When the Hf$_{4}$FeSi (101) surface (space group No. 124) (6.1 Å thick) is calculated with PBEsol, the calculated band gap E$_{g}$ is 0.00 eV.
When the neutral aluminum self-interstitial in InAl$_{5}$Sb$_{6}$ (space group No. 156) (supercell size: 48 atoms, reference: pure elements) is calculated with HSE06 (remark: doubtful: it includes the strain energy of another functional's geometry), the formation energy E$_{f}$ is 2.63 eV.
We ran HSE06 on a germanium dopant on a niobium site in Cu$_{3}$Nb$_{2}$O$_{8}$ (space group No. 2) (1 in every 4 substituted) (remark: not the ground state; doubtful: it includes the strain energy of another functional's geometry) and found that its substitutional energy is 6.33 eV.
When the (110) surface of Ba2Cd (space group I4/mmm) (11.9 Å film) is calculated with LDA, the density of states within about 0.2 eV of the Fermi energy is 1.163 states/eV per atom.
When GdCuGe (space group No. 194) is calculated with PBEsol, the heat of formation is -0.72 eV atom⁻¹.
When a neutral lanthanum vacancy defect (site 4 of 4) in La$_{9}$ScSn$_{2}$ (space group No. 123) (supercell size: 24 atoms, reference: pure elements) is calculated with HSE06 (remark: doubtful: it includes the strain energy of another functional's geometry), the formation energy E$_{f}$ is 0.93 eV.
We ran vdW-DF2 on MgHgZn$_{2}$Se$_{4}$ (space group No. 82) (remark: doubtful: it includes the strain energy of another functional's geometry) and found that its heat of formation is -0.68 eV atom⁻¹.
We ran PBEsol on the neutral yttrium self-interstitial in Ca$_{4}$Y$_{3}$ScTe$_{8}$ (space group No. 166) (supercell size: 32 atoms, reference: pure elements) and found that its formation energy E$_{f}$ is 2.50 eV.
When Y2GaTe (space group R-3m) is calculated with TM, the density of states within about 0.2 eV of the Fermi energy is 0.385 states/eV per atom and the avg. Fermi velocity v$_{F}$ is 5.544 10⁵ m/s.
When the sodium tetrathiotantalate (100) surface (space group No. 121) (6.2 Å thick) is calculated with HSE06, the E$_{vac}$ − E$_{VBM}$ is 6.05 eV.
When Y4Ge7 (space group P21) is calculated with r2SCAN-L, the calculated E$_{gap}$ (HOMO-LUMO) is 0.000 eV.
When Y$_{2}$BiO$_{2}$ (space group No. 139) is calculated with mTASK, the density of states within about 0.4 eV of the Fermi energy is 0.109 states/eV per atom.
When the neutral antimony self-interstitial in La$_{3}$Sb (space group No. 221) (32-atom simulation cell) is calculated with PBEsol, the density of states within about 0.4 eV of the Fermi energy is 1.099 states/eV per atom.
We ran r²SCAN on NiAs-type SnCu and found that its density of states within about 0.4 eV of the Fermi energy is 0.326 states/eV per atom.
We ran HSE06 on a (100) film of Co3Pt4Ni2 (about 8 Å thick (on the ordered crystal's own axes), with Cu for the outermost Pt) and found that its electron work function is 4.19 eV.
We ran r²SCAN on a phosphorus dopant on an antimony site in V$_{6}$GeSb (space group No. 200) (1 in every 4 substituted) and found that its substitutional energy is -1.83 eV.